| crystal | space group | system | experiment | method | remark | result |
|---|---|---|---|---|---|---|
| CaCN2 (calcium cyanamide) | R-3m | neutral antisite carbon on the nitrogen sublattice, simulation box of 32 atoms | - | DFT (PBE) | doubtful | cell spin magnetic moment 0.999 Bohr magnetons |
| Si3Ge2Sn | P3m1 | neutral interstitial hydrogen atom, simulation box of 24 atoms | - | DFT (PBE) | doubtful | cell spin magnetic moment 0.221 Bohr magnetons; largest atomic spin magnetic moment 0.048 Bohr magnetons |
| HfTi2N3 | Immm | - | - | DFT (r2SCAN) | doubtful: it includes the strain energy of another functional's geometry | ΔH_mix relative to HfN (Fm-3m) and TiN (Fm-3m) 10.68 meV atom⁻¹ |
| stannite copper zinc germanium sulfide | - | neutral vacant zinc site, simulation box of 32 atoms | undoped Cu2ZnGeS4 (stannite, I-42m): band gap = 2.25 eV (300 K, direct) | DFT (PBEsol) | doubtful: the moment doesn't fit the electron count, so bands are partly filled on this k-mesh | calculated largest gap near EF 0.590 eV; calculated highest occupied to lowest unoccupied eigenvalue gap 0.000 eV |
| In2SeS | R3m | 2D form, thickness of 2 layers | - | PBE+D3(BJ) | - | mean nearest-neighbour distance 2.599 Å; vertical distance between the top and bottom atoms 13.39 Å; average interlayer distance d 8.020 Å |
| HfO2 (hafnium oxide) | - | thin film exposing the (100) face, thickness of about 8 Å, with substitution of the outermost O by Se | - | HSE06@PBE | - | calculated band gap 1.7 eV |
| WSiC2 | R3m | neutral C vacancy (4-fold site), 28-atom cell, from the pure elements | - | PET-MAD-S 1.6 (machine-learned potential) | - | formation energy E_f 0.6 eV |
| Ag2La6SiGeS14 | P3 | - | - | SCAN | - | me* 0.98 m0 |
| RhLi | P-6m2 | (11-20) surface plane, 6.6 Å thick | - | MACE-MPA-0 (machine-learned potential) | - | surface formation energy 1.5 J m-2 |
| ZrHf3O8 | Pmm2 | nitrogen on the oxygen site (site 2 of 6), 1 in every 16 substituted | - | AM05 | - | cell spin magnetic moment 1 Bohr magnetons; largest atomic spin magnetic moment 0.424 Bohr magnetons |
| fluorite-type cobalt disilicide | - | (111) surface plane, 15.5 Å thick | - | optB86b-vdW | - | DOS within ~0.2 eV of EF 0.468 states/eV per atom |
| FeNi | P4mm | (110) surface plane, 7.1 Å thick | - | DFT (PBE) | - | mean nearest-neighbour distance 2.460 Å; z_max − z_min of the slab's atomic positions 5.329 Å; smallest interatomic separation 2.443 Å |
| TaAsCl | R3m | 2D form, thickness of 2 layers | - | DFT (r2SCAN) | - | DOS within ~0.2 eV of EF 0.454 states/eV per atom |
| Mo2W5C7 | Cm | neutral vacant carbon site (site 6 of 7), 42-atom supercell, elemental reference states | - | r²SCAN+D3(BJ) | doubtful: it includes the strain energy of another functional's geometry | formation energy E_f 2.5 eV |
| VHfN2 | P-6m2 | (11-20) surface plane, 8.9 Å thick | - | DFT (PBE) | - | mean nearest-neighbour distance 2.053 Å; z_max − z_min of the slab's atomic positions 7.599 Å; smallest interatomic separation 1.918 Å |
| D022 titanium trialuminide | - | - | a = 3.85, c = 8.6 Å (TiAl3 type (DO22)), density = 3.35 g/cm³ | DFT (PBE) | - | cell parameter a 3.846 Å; cell parameter along the c axis 8.613 Å; crystal density 3.358 g/cc; mean nearest-neighbour distance 2.719 Å; smallest interatomic separation 2.719 Å |